Simulation summary

- ordered Ta0.5Nb0.5Mo5 in C2/m, no. 12: DFT-PBEsol formation energy from the elements -0.07 eV per atom
- cubic La2O3 in Ia-3: DFT-r2SCAN (remark: doubtful: it includes the strain energy of another functional's geometry) formation energy from the elements -3.75 eV per atom; vs measured: La2O3 (hexagonal, P-3m1): formation enthalpy = -3.718 eV/atom (298.15 K)